Calculated properties

formula; symmetry; system; functional; result
LaYMgO4; P21/c; -; r²SCAN+rVV10; "ρ_calc 5.63 g/cm³; energy relative to competing phases 56 meV/atom; energy of cohesion 6.66 eV atom⁻¹"
CuNbPtS4; I-4; (110) surface; DFT (r2SCAN); surface formation energy 0.43 J/m²
Fe1 Ir3 Mn5; Cmcm; (010) surface plane; DFT (r2SCAN); surface formation energy 2.25 J/m²
O8 V2 W1; Cm; -; hybrid DFT (HSE06); computed bandgap 2.68 eV
NiTi7N8; P21/m; (001) surface; DFT (r2SCAN); surface formation energy 1.17 J/m²
LaLuMn4Ge4; P4/mmm; -; DFT (r2SCAN); "largest local moment 3.56 μB; spontaneous magnetization 0.00 T; spin polarization ratio at the Fermi energy (absolute value) 0.00 %; ferromagnetic stabilization energy relative to the lowest competing magnetic order -106 meV per magnetic atom"
Bi4 Cr2 Sn1; P4/mmm; -; r²SCAN+rVV10; "ρ_calc 9.34 g/cm³; energy relative to competing phases 140 meV/atom; energy of cohesion 2.88 eV atom⁻¹; electronic DOS g(EF) 0.40 per eV per atom"
Fe2(S2)(SO4)2·22H2O; P-1; -; HSE06+D3; E_form -1.12 eV atom⁻¹
Al1 Mn1 Ru2; Fm-3m; (331) surface plane; DFT (r2SCAN); surface formation energy 2.96 J/m²
Ca6 Mg3 N2 Sb2 Si1; P-3m1; -; r²SCAN+rVV10; K0 56 GPa
Hf1 Mo1 Ru1; P4mm; -; DFT (r2SCAN); "ρ_calc 12.62 g/cm³; energy relative to competing phases 156 meV/atom; energy of cohesion 6.52 eV atom⁻¹; electronic DOS g(EF) 0.42 per eV per atom"
Au2 Ru1 Te3; P63/mmc; -; r²SCAN+rVV10; E_form 0.14 eV atom⁻¹